DFT results

| Crystal | Space group | Case | Theory | Remark | Result |
|---|---|---|---|---|---|
| CoAlF5 | Immm | - | r2SCAN+U | - | occupation n_3d per Co atom 7.1; centroid of the occupied Co 3d PDOS (E_VBM = 0) -2.23 eV; occupation n_3p per Al atom 0.5; centroid of the occupied Al 3p PDOS (E_VBM = 0) -5.46 eV; occupation n_2p per F atom 5.7; centroid of the occupied F 2p PDOS (E_VBM = 0) -3.97 eV |
| BaCa2RhO5 | Immm | - | r2SCAN shifted to the HSE06 gap | - | refractive index at 589 nm 1.80 |
| LaCuTeS | P21/c | Gd on La's site, in the growth that favours it most | r2SCAN with HSE06 band edges | - | defect formation energy at the valence band maximum (q = 0) 0.09 eV |
| lead sesquioxide | Cmcm | - | r2SCAN + SOC | The undoped crystal's own electrons and holes change the coefficient by 10 μV/K or more up to 10¹⁸ per cm³ at 900 K, and the second set's often at heavier doping and lower temperature too. Those values hang on the gap, and on giving electrons and holes the same relaxation time. r2SCAN usually makes a gap too narrow. HSE06 gives these bands a gap of 1.86 eV | undoped electrical conductivity over relaxation time at 600 K 3.9e-05 ×10¹⁸ per Ω m s |
| Sr2CaAu | Cmcm | 197Au Mössbauer resonance | DFT (r2SCAN) | - | quadrupolar splitting for Au 1.42 mm/s; principal component of the electric field gradient at the gold site 11.6 ×10²¹ V/m²; electric field gradient asymmetry η at the gold nucleus 0.99 |
| Cm3Os2O10 | P-1 | - | DFT (r2SCAN) | - | principal component of the electric field gradient at the osmium site -16.1 ×10²¹ V/m²; electric field gradient asymmetry η at the osmium nucleus 1; size of the Os NMR quadrupolar coupling CQ 335 MHz; highest nuclear quadrupole resonance frequency of osmium 193 MHz |
| ZrPd12Au6 | R-3 | - | DFT (r2SCAN) | - | principal component of the electric field gradient at the gold site 1.53 ×10²¹ V/m²; electric field gradient asymmetry η at the gold nucleus 0.98 |
| BaZn(CO3)F2 | P63/m | substitutional chlorine impurity at the oxygen site, defect formation energy minimized over growth conditions | r2SCAN with HSE06 band edges | further charges may be stable | defect formation energy at the valence band maximum (q = +1) -0.38 eV |
| AuIn | Cmcm | 197Au Mössbauer resonance | DFT (r2SCAN) | - | quadrupolar splitting for Au 1.56 mm/s; principal component of the electric field gradient at the gold site 14.7 ×10²¹ V/m²; electric field gradient asymmetry η at the gold nucleus 0.04 |
| Rh6IrCu | P4/mmm | - | DFT (r2SCAN) | - | principal component of the electric field gradient at the iridium site -1.26 ×10²¹ V/m²; electric field gradient asymmetry η at the iridium nucleus 0.00; size of the Ir NMR quadrupolar coupling CQ 24.9 MHz; highest nuclear quadrupole resonance frequency of iridium 12.4 MHz |
| La4IrPd2 | C2/m | - | DFT (r2SCAN) | - | principal component of the electric field gradient at the iridium site -11.7 ×10²¹ V/m²; electric field gradient asymmetry η at the iridium nucleus 0.35; size of the Ir NMR quadrupolar coupling CQ 231 MHz; highest nuclear quadrupole resonance frequency of iridium 118 MHz |
| KTl2OsBr8 | P2/m | - | r2SCAN+rVV10 | - | principal component of the electric field gradient at the osmium site -18.4 ×10²¹ V/m²; electric field gradient asymmetry η at the osmium nucleus 0.08; size of the Os NMR quadrupolar coupling CQ 382 MHz; highest nuclear quadrupole resonance frequency of osmium 191 MHz |